{"compound": "Zn₂ZrSn₃O₁₀", "space_group": "Cm, #8", "method": "OFR2", "calculated band gap [eV]": 1.83}